Computed values

At the r²SCAN level, a C dangling bond with three Si back bonds near the interface of SiO2 on 4H-SiC{0001} polar faces (0.8 Å into the 4H-SiC from interface 2, the C face, (000-1), of 4H-SiC against SiO2, total charge -1, reaction: C-H → bare C + H in a nearby bond) (remark: one path at one site in one model; the bonds that change differ from those named; the same calculation in HSE06 missed its lab check) shows an energy of the initial state relative to the neutral passivated site alone and an electron at the conduction edge of 4H-SiC of 0.13 eV, an energy of the transition state relative to the neutral passivated site alone and an electron at the conduction edge of 4H-SiC of 2.96 eV and an energy of the final state relative to the neutral passivated site alone and an electron at the conduction edge of 4H-SiC of 0.87 eV.